First-principles data

According to HSE06 with spin-orbit coupling, YBiB$_{15}$C$_{11}$N$_{15}$H$_{26}$Te$_{3}$ in #1 has a Rashba character of the spin texture around the conduction band minimum in HSE06 of 100 %, a HSE06 single-axis weight of the spin polarisation at the bottom of the conduction band of 52 %, an overall weight of one spin axis in the CB-edge spin texture with the HSE06 hybrid functional of 52 %, a HSE06 VBM valley splitting of 0.000 meV and a difference between the minimum direct gap and the fundamental gap (HSE06+SOC) of 0.02 eV.